DFT results

We ran DFT (PBE) on Mn9NdSi2 in I41/amd, #141 and found that its energy of formation is -0.12 eV per atom.